First-principles data

Crystal & Symmetry & System & Method & Remark & Result \\
\hline
RhCo4Pt3 & C2/m & - & MACE-MPA-0 (machine-learned potential) & - & bulk modulus 228 GPa \\
Ga$_{8}$NP$_{7}$ & R3 & neutral gallium vacancy (VGa) (site 4 of 4), periodic cell with 32 atoms & r2SCAN & doubtful: the result may have an error that comes from the set-up or the analysis & mean outward shift of the defect site's first shell of neighbours 0.358 Å \\
Ti$_{2}$Ni$_{2}$Al & P4/mbm & copper atom occupying a nickel lattice site (CuNi), 1 out of 12 & PET-OMat-S (machine-learned potential) & - & substitution energy 0.7 eV \\
La$_{9}$In$_{3}$N$_{2}$ & P$\bar{3}$m1 & lead atom occupying an indium lattice site (PbIn) (site 2 of 2), 1 out of 6 & mBEEF & - & density of states within about 0.4 eV of the Fermi level 0.855 states/eV per atom \\
La$_{2}$AlSi(100) & P2$_{1}$/m & thickness t = 11.7 Å & r²SCAN+D4 & - & surface energy 1.2 J/m² \\
V$_{2}$NiCu(110) & P4/mmm & thickness t = 5.3 Å & PBEsol & - & work function 4.3 eV \\
YHfNi & P4/nmm & neutral yttrium self-interstitial (Y$_{i}$), 24-atom host supercell, chemical potentials taken from the elemental phases & BEEF-vdW & doubtful: it includes the strain energy of another functional's geometry & formation energy 2.3 eV \\
In$_{2}$MnZr$_{2}$S$_{6}$(010) & C2/m & thickness t = 5.4 Å & PBEsol & not the ground state & largest spin moment on one atom 2.617 μB \\
Hg$_{3}$SeTe$_{2}$ & P3m1 & neutral mercury-on-selenium antisite defect (HgSe) (site 2 of 2), periodic cell with 36 atoms & r²SCAN+D3(BJ)-ATM & doubtful & net spin moment of the cell 0.000 μB \\
Mg$_{2}$Cd$_{3}$S$_{3}$Te$_{2}$(11$\bar{2}$0) & R3m & thickness t = 6.4 Å & HSE06 & - & mean distance to the nearest neighbour 2.518 Å; distance between the film's outermost nuclei 5.114 Å; shortest distance between two atoms 2.360 Å \\
CaNiGa4 & Pmma & Au substituting for Ni, 1 in 4 & HSE06 & - & density of states within about 0.4 eV of the Fermi level 0.281 states/eV per atom \\
MgLaZn$_{2}$In & I$\bar{4}$m2 & lead atom occupying an indium lattice site (PbIn), 1 out of 5 & BEEF-vdW & - & density of states within about 0.4 eV of the Fermi level 0.553 states/eV per atom \\